Simulation summary

We ran MACE-MPA-0 (machine-learned potential) on a (1 0 0) slab of WVO₄ [Cmmm] (13.3 Å thick film) and found that its surface energy is 1.2 J/m2.
We ran PBEsol on the (001) surface of Pt3Au [C2/c] (9.1 Å film) and found that its surface energy is 1.6 J/m2.
We ran r²SCAN on a (1 0 0) slab of ordered CdSe₀.₅Te₀.₅ [Pmn2₁] (4.4 Å thick film) and found that its surface energy is 0.2 J/m2.
When a (11-20) slab of ordered Sc₀.₅Al₀.₅N [R3m] (8.2 Å thick film) is calculated with BLYP (remark: doubtful: it includes the strain energy of another functional's geometry), the surface energy is 1.2 J/m2.